Simulation summary

| formula | system | theory | remark | ΔE_ads before reaction (negative if bound) [eV] | ΔE_rxn from the separated reactants to the separated products [eV] | pre-desorption reaction energy, from separated reactants to adsorbed products [eV] | desorption energy of the gaseous product [eV] |
|---|---|---|---|---|---|---|---|
| biaxially strained H-covered Si(001)-(2×1), ε = +3.0% | reaction Si3H8(g) + H* → SiH3* + Si2H6(g) (exchange with a surface group; the molecule's Si atom gives one of its own H atoms to the leaving group, and takes the surface's) at a surface Si atom, slab model with a 2.51 nm² lateral cell | r²SCAN+rVV10 | not checked against measurements | -0.45 | -0.23 | -0.48 | 0.25 |